Task: estimate the r2SCAN+rVV10 result for a single chlorine atom on the (0001) face of ruthenium.
Answer: shortest distance to an Ru atom at the most stable adsorption site 2.47 Å, elevation above the unadsorbed surface's outermost atom at the energetically lowest site 1.93 Å, Bader charge at the preferred adsorption site -0.48 e, absolute Hirshfeld spin moment of the adatom at its most stable site 0.00 μ_B and E_hcp − E_fcc 0.037 eV